First-principles data

Calculations on the recoil ejection of NH3 from the surface of initially clean TiN(100) surface with H added to a coverage of 8.4 × 10¹⁴ cm⁻² (kick along the outward normal to the group NH3 as a whole, which has 1 N-Ti bond to the surface and whose N lies 0.65 Å below the highest atom, 0.71 nm² cell at 0 K, one trajectory after a recoil of 1.492 eV) with r2SCAN molecular dynamics (remark: may be off, as the trajectory didn't conserve energy well) yield a peak restoring force on the NH3 group of 1.11 eV/Å, a height gain of the NH3 at peak restoring force of 0.46 angstrom, an ejection angle from the surface normal as the NH3 clears the surface of 4 °, a parallel kinetic energy E∥ of NH3 on clearing the surface of 0.00 eV, a kinetic energy of NH3 in its center-of-mass frame as it clears the surface of 0.01 eV and an E_kin of the slab at the instant the ejected NH3 clears the surface of 0.05 eV.